Calculated properties

Calculations on a surface Si atom (bonded to 3 N and H; 0.3 Å below the adsorbate-free surface's top heavy atom) beside intact adsorbed Si2H6 on pristine β-Si₃N₄(0001) (adsorbed at a surface density of 0.67 × 10¹⁴ per cm²) with r²SCAN on r²SCAN+rVV10 geometries (remark: the surface is metastable, as it has a lower form; at best metastable, as a reacted form is lower) yield an atoms-in-molecules (AIM) charge on Si in the ground state of 2.96 e and a final-state Bader charge of Si, including the core-hole charge of 2.73 e.

With RPBE ΔSCF on r²SCAN+rVV10 geometries, we obtain for a surface Al atom (bonded to 2 Al, and to 2 C and 2 Co of the adsorbate; 1.8 Å above the adsorbate-free surface's top heavy atom) beside reacted dicobalt hexacarbonyl tert-butylacetylene (rearranged) on Al(111) (clean surface) (adsorbed at a surface density of 0.91 × 10¹⁴ per cm²) (remark: its lab check passed, but had no case like this; other products may be lower) an Al 2p3/2 core-level binding energy relative to EF (calibrated against one experimental peak) of 72.99 eV and a ΔBE(Al 2p3/2) vs. the substrate peak of 0.35 eV.

With r²SCAN, we obtain for a free-standing (110) nanofilm (thickness 3.95 nm) of Ir (iridium) (#225) (number of atomic layers N = 29) a geometry-optimised interlayer separation (layers 1 and 2 from the top) of 1.171 Å, a geometry-optimised interlayer separation (layers 2 and 3 from the top) of 1.439 Å and a geometry-optimised interlayer separation (layers 3 and 4 from the top) of 1.355 Å.

Calculations on aqueous H₂O₂ oxidation of Si–H in Si(SiH₃)(OH)₂-H with HCl present, a cluster model of Si (+3 explicit H2O, [preassociated etchant] = 1 M, stepwise oxidation) with ωB97M-V/SMD//B3LYP-D4 (remark: this method missed its lab check) yield a gas-phase electronic term ΔE‡_gas of the Gibbs energy of activation at 25 °C of 47.2 kJ/mol, an implicit solvation contribution to the free energy barrier at 25 °C of 7.7 kJ/mol, a ZPE part of the Gibbs barrier (25 °C) of -1.5 kJ/mol, a thermal enthalpy contribution to ΔG‡ at 25 °C of -1.8 kJ/mol and an entropic barrier −TΔS‡ at 25 °C of 56.0 kJ/mol.

Calculations on the reaction Hf(N(CH3)2)2(Cp)* → Hf(N(CH3)2)2* + (Cp)* on Si-terminated HfSi(210) (axes b < c < a) with optB88-vdW//rev-vdW-DF2 (remark: this method puts whole depositions too far uphill) yield a surface reaction energy ΔE, each adsorbate in its own cell of 0.84 eV.

Calculations on the reaction Pt(acac)2(g) + 6/5 (CH3)2NNH2(g) → Pt(s) + 6/5 CH3NCH2(g) + 12/5 C2H2(g) + 6/5 HCN(g) + 4 CO(g) + 29/5 H2(g) (acac: acetylacetonate) with CCSD(T) with measured sublimation enthalpies yield a reaction enthalpy at 298 K of 8.84 eV.

Calculations on an O atom (bonded to 3 Ga; 1.87 Å from the defect) at interstitial H (charge -1; as a hydroxyl; nearest metals Ga at 2.5 Å, Ga at 2.5 Å, Ga at 2.6 Å, Ga at 2.6 Å and Ga at 3.0 Å) in a-InGaO (In:Ga = 1:5) with r²SCAN (remark: not checked against measurements; a learned potential made the glass; metals trap two of the electrons, and in HSE06 such forms are almost never as stable as charge +1; without the cell's charged background, about 0.2 eV higher per unit of positive charge; with the core hole its sign may differ) yield an O 1s BE shift (initial state only) vs. mean O BE of the defect-free film of 0.04 eV and a ΔEB(O 1s, initial state) with respect to the same site in the defect-free cell of 0.17 eV.

Calculations on B on Si's site next to N on Si's site in diamond cubic Si (Fd-3m) (net spin 0 μB at charge 0 and 1 μB at charge -1) with r²SCAN (remark: such energies were too low in their lab check) yield a vertical transition energy for radiative electron capture, initial charge state 0 of 0.06 eV, a vertical photoionisation energy for electron release from charge state -1 of 0.18 eV, a classical (Franck-Condon) emission energy for radiative hole capture at charge -1 of 0.60 eV and a Franck-Condon photoionization energy for hole release from charge 0 of 0.71 eV.

Calculations on silver diffusing by the vacancy mechanism in RuTi (#221) (substitutional on the Ti site, paired with V_Ti) with PBEsol on r²SCAN geometries (remark: not checked against measurements; may not be converged with the cell's size) yield a solute–vacancy binding energy (positive = attractive) of -0.44 eV.

Calculations on a surface O atom (bonded to H and Hf, and to C of the adsorbate; 0.8 Å above the adsorbate-free surface's top heavy atom) beside intact adsorbed HCHO on amorphous HfO₂ with a surface OH density of 6.7 nm⁻² (adsorbed at a surface density of 0.84 × 10¹⁴ per cm²) with r²SCAN on r²SCAN+rVV10 geometries (remark: one small patch, and a learned potential made the glass; at best metastable, as a reacted form is lower; a bond of the surface opens) yield an atoms-in-molecules (AIM) charge on O in the ground state of -1.20 e and a final-state Bader charge of O, including the core-hole charge of -0.79 e.

With r²SCAN, we obtain for an O atom (bonded to 1 In and 2 Ga at 1.81 to 2.08 Å) in amorphous In-Ga-Zn oxide (In:Ga:Zn = 1:4:1) (defect-free, quenched sample 6) (remark: such values missed their lab check; a learned potential made the glass) an electric quadrupole coupling constant C_Q of the O-17 nucleus of 4.47 MHz and an asymmetry parameter of the nuclear quadrupole interaction of 0.51.

Calculations on the Mn-Mn pair (Mn on Ru's site) in Ru (P63/mmc) (96-site supercell, 5.05 Å apart, on lattice sites 5.06 Å apart, sharing 1 host neighbour, antiparallel moments) with RPBE on rescaled r²SCAN geometries (remark: the same calculation in r2SCAN missed its lab check on indium's pairs in Cu and Ag; the functionals find different magnetic states) yield a pair binding energy (positive when binding is favorable) of 0.026 eV.

Calculations on interstitial O in a-InGaZnO₄ cooled at a rate of 270 K ps⁻¹ (where, in charge state 0, a peroxide bond joins an O lying 1.94 and 1.98 Å from two Zn atoms to an O lying 1.93 Å from Zn and 2.15 Å from In) with HSE06 (relaxed in HSE06) (remark: a learned potential made the glass; not checked against measurements, and a related check on crystals missed; one site in one model; includes a lasting rearrangement of the glass) yield a (−1/−2) thermodynamic transition level below the conduction band edge of 1.06 eV, a (0/−2) thermodynamic transition level above the valence band edge of 1.56 eV and a (−1/−2) thermodynamic transition level above the valence band edge of 1.37 eV.

Calculations on a 3-atom Al cluster on monolayer 1T-SnS2 (lowest form found, unreacted with the surface) with PBEsol (remark: the same calculation in r2SCAN+rVV10 missed its lab check; rests on an intact structure that is metastable against reacting with the surface) yield an E/atom above the bulk metal of 0.78 eV and an Eb/n relative to isolated gas-phase atoms (positive = bound) of 3.03 eV.

With LC-ωPBE-D3(BJ)/SMD//B3LYP-D4, we obtain for the solution reaction H₂O + Si(OH)₃(Ge(GeH₃)₃) → Si(OH)₄ + GeH(GeH₃)₃ (solvent: water) (1 M undissociated species in pure water, implicit solvent only) (remark: checked against only a few measurements) a Gibbs free energy of reaction at 25 °C of -88.9 kJ/mol.

With DD-PBE0 on HSE06 geometries, we obtain for Ca on Al's site in wurtzite AlN (P63mc) (charge +1, spin 1, about Cs symmetry) a sum of Al atomic spin populations of 0.00 electrons, a sum of Ca atomic spin populations of 0.10 electrons and a sum of N atomic spin populations of 1.91 electrons.